Calculated properties

We ran DFT-LDA on AuPtRhSc [Pmmm] and found that its calculated energy band gap is 0.00 eV.
We ran SCAN+rVV10 on ZnSnF6 [R-3] and found that its calculated energy band gap is 4.52 eV.
We ran r²SCAN on BaAuAlGe2 [I4mm] and found that its room-temperature resistivity is 15.3 micro-ohm cm.
We ran GGA-PBEsol on ZnCaGe [P6₃/mmc] and found that its ρλ figure of merit for c-axis transport is 107.1 10⁻¹⁶ Ω m².
We ran PET-OMat-S (machine-learned potential) on In₂B₃N₅ [I4̄m2] (under 2 GPa) and found that its volume is 9.1 Å3/atom.
We ran GGA-PBEsol on SrLaZr2O6 [I-42m] and found that its formation energy is -3.30 eV/atom.
When Ti₄N₃ [Cmmm] (under uniaxial strain of -0.75% in the [010] direction) is calculated with r²SCAN, the lowest q = 0 optical phonon frequency ν_opt (minus sign if imaginary) is 218.2 1/cm.
When rhombohedral alite (tricalcium silicate) is calculated with PET-OMAD-S+D3(BJ) (machine-learned potential), the lowest q = 0 optical phonon frequency ν_opt (minus sign if imaginary) is -47.07 1/cm.